Calculated properties

crystal, symmetry, functional, shear modulus [GPa], Young's modulus [GPa]
tetragonal Bi2CaHf3Pt4Sc2Sn3Te, P-4m2, r2SCAN, 42, 110
KNa5AlAs3, P-1, r2SCAN, 15, 37